DD-PBE0 on HSE06 geometries run on β-Si₃N₄, Ag-for-Si substitution (Ag(Si)), charge +1, spin 2, about Cs symmetry, nucleus: Ag with 4 N at 2.02 to 2.05 Å, part of the defect, 2.03 Å from the atom with the most spin (remark: transition-metal guests' couplings missed their lab check; the ground state is unsure; the orbital term is left out, and may be large) finished: (A_∥ − A_iso)/2 for ¹⁰⁷Ag = -1.72 MHz
transition-state theory on ωB97M-V//r2SCAN+rVV10 run on otherwise clean InN(11-20), reaction H2(g) + C2H5* → H* + C2H6(g) (exchange with a surface group; the molecule's H atom bonds to the surface group's C atom, and the rest of the molecule stays on the surface) at a surface In atom, a neighbouring N bears H, 1.40 nm² cell (remark: not checked against measurements) finished: log10(rate/s⁻¹) per free site from the gas at 1 Torr, 400 °C = -8.4, log10(rate/s⁻¹) per free site from the gas at 1 Torr, 550 °C = -6.2, log10(rate/s⁻¹) per free site from the gas at 1 Torr, 700 °C = -4.8
harmonic transition-state theory on r2SCAN+rVV10//rev-vdW-DF2 run on reaction of adsorbed TiCl₄ with adsorbed SiCl₃ to adsorbed TiCl₃ and adsorbed SiCl₄ on Si/Ti-terminated C54-TiSi₂(131) (axes a < b < c) (remark: the same calculation in rev-vdW-DF2 missed its lab check on barriers; further bonds break past the saddle) finished: log10 of the forward reaction rate per site in s⁻¹ at unit coverages and 200 °C = -3.4, log10 of the forward reaction rate per site in s⁻¹ at unit coverages and 300 °C = -0.6, log10 of the forward reaction rate per site in s⁻¹ at unit coverages and 400 °C = 1.4, log10(k_rev/s⁻¹) at 300 °C, per site at unit coverages = 10.8
PBEsol on r2SCAN geometries run on HfB2 (P6/mmm), Mg on Hf's site, rich limits set by the pure elements or spontaneous vacancies, ignoring other compounds (remark: not checked against measurements; may not be converged with the cell's size) finished: heat of solution of bulk magnesium at the Hf-rich limit = 2.80 eV, heat of solution of bulk magnesium at the B-rich limit = -0.44 eV